Simulation summary

* Si6Ta2W, thin (001)-oriented layer, film thickness ca. 13 Å, {0001} surface in the underlying hexagonal setting, V substitution at the outermost Ta positions: PBE near-Fermi-level density of states (DOS, window half-width ≈ 0.2 eV) 0.586 states/eV per atom, spin polarization near E_F -17.06 %, maximum spin magnetic moment on a single atom 0.740 Bohr magnetons
* Li4Ag4S3O [Imm2]: PBE (remark: doubtful: the cell and its end members may not have kept one structure) alloy formation enthalpy from the I4/mmm parent compounds LiAgO and LiAgS 37.14 meV atom⁻¹
* AsKNa2O4 [No. 121], (100) surface plane, 14.3 Å slab: SevenNet-l3i5 (machine-learned potential) specific surface energy 0.50 J/m^2
* HfO6Sr2Ti [No. 99]: PBEsol (remark: doubtful) directionally averaged hole effective mass (harmonic mean) 1.244 m0
* Al2GaInO6 [No. 8]: PBE theoretical width of the largest electronic gap close to E_F 2.477 eV, theoretical HOMO-LUMO gap 2.477 eV
* IrPtSi2 [No. 8]: PBE near-Fermi-level density of states (DOS, window half-width ≈ 0.4 eV) 0.158 states/eV per atom
* In4SnGeSi2O14 [Cm]: SevenNet-l3i5 (machine-learned potential) transverse elastic wave velocity in the polycrystal 2.931 km/s, elastic-constant Debye temperature T_D 412.2 K
* Al2PAs [R3m], (11-20) surface, 11.8 Å film: HSE06 valence band maximum below the vacuum level 5.97 eV
* LaIrP [I41md], (110) surface, 7.3 Å film: PBEsol specific surface energy 1.25 J/m^2
* Ba2Cu3O8Y [No. 123]: r2SCAN near-Fermi-level density of states (DOS, window half-width ≈ 0.4 eV) 0.443 states/eV per atom
* As3Hg2I [No. 15], (001) surface plane, 12.5 Å slab: PBE avg. NN distance r_NN 2.601 Å, geometric slab thickness excluding atomic radii 11.77 Å, shortest nearest-neighbor distance 2.441 Å
* AlSSeTl [No. 160], (11-20) surface plane, 7.3 Å slab: PBEsol avg. NN distance r_NN 2.519 Å, geometric slab thickness excluding atomic radii 6.962 Å, shortest nearest-neighbor distance 2.273 Å